Computed values

Calculations on InAl5N6 (space group #155) with LDA yield a calculated band gap of 2.69 eV.
Calculations on RbTlSnF6 (space group #156) with HSE06@PBE yield a calculated smallest direct gap of 6.420 eV.